Computed values

formula	space group	theory	result
CaMg2AsP	P2/c	hybrid DFT (HSE06)	calculated direct gap E_g^dir 1.99 eV
Fe3PtN	Pm-3m	DFT (r2SCAN)	theoretical density 10.99 g/cm³; energy above the convex hull of competing phases -7 meV/atom; cohesive energy per atom 5.11 eV per atom; total DOS at the Fermi energy 0.66 per eV per atom
CdZn3(OH)Se3Cl	P21/m	HSE06+D3	calculated direct gap E_g^dir 2.54 eV; calculated band gap in the presence of spin-orbit coupling 2.47 eV; theoretical density 4.96 g/cm³; energy above the convex hull of competing phases 54 meV/atom
Sr2PtO4	Pbam	DFT (r2SCAN)	theoretical density 7.22 g/cm³; energy above the convex hull of competing phases 59 meV/atom; cohesive energy per atom 5.01 eV per atom